DFT results

| compound | case | method | remark | result |
|---|---|---|---|---|
| otherwise H-covered Si(001)-2×1 | reaction PH3(g) → PH2* + H* (dissociative adsorption; PH2 goes to the Si atom and H to the Ge atom) at the two atoms of one dimer (bare Si and bare Ge), 2.36 nm² cell | r2SCAN+rVV10 | - | ZPE(TS) − ZPE(adsorbed state) -0.10 eV; zero-point vibrational energy (ZPVE) correction to the TS energy, relative to the separated reactants 0.00 eV; ΔZPE_ads before reaction 0.10 eV; ΔE_ZPE of the product state, referenced to the separated reactants 0.05 eV |
| fluorinated wurtzite ZnO(10-10), with 11.9 F per nm² | ligand transfer F* + BBr3 → Br* + BFBr2, which hands Br to a top Zn atom (originally bonded to 4 F and 1 O), 1.34 nm² cell | r2SCAN+rVV10 | the surface is metastable, as it has a lower form | ΔE_ZPE for the barrier measured from the adsorbed state -0.05 eV; ZPE correction to ETS (referenced to separated reactants) 0.00 eV; zero-point energy correction to the pre-reaction adsorption energy 0.03 eV; zero-point vibrational energy correction to the overall reaction energy, separated reactants to separated products 0.02 eV |
| β-Si3N4 (0001) slab with 6.0 surface NH2 and 6.0 surface NH per square nanometer | etch step (*N)Si(OH)3 + HF(g) → *NH + SiF(OH)3(g) (HF breaking the last Si-N back bond; once the site has reacted with 2 H2O), A = 1.50 nm² per surface cell | r2SCAN+rVV10 | - | ΔE_ZPE for the barrier measured from the adsorbed state 0.06 eV; ZPE correction to ETS (referenced to separated reactants) 0.10 eV; zero-point energy correction to the pre-reaction adsorption energy 0.04 eV; zero-point vibrational energy correction to the overall reaction energy, separated reactants to separated products 0.05 eV |
| α-cristobalite SiO2(101) with 4.9 single Si-OH groups per nm² | reaction O-Ta(NMe2)4* + H → O-Ta(NMe2)3* + HNMe2 (ligand's removal by a hydrogen atom; following O-H* + Ta(NMe2)5 → O-Ta(NMe2)4* + HNMe2; the grafted Ta is bonded to one O of the surface), lateral cell area of 1.63 nm² | r2SCAN+rVV10 | an electron probably moves on adsorption; the surface has already gained unpaired spins | ZPE(TS) − ZPE(adsorbed state) -0.02 eV; ΔZPE_ads before reaction 0.15 eV |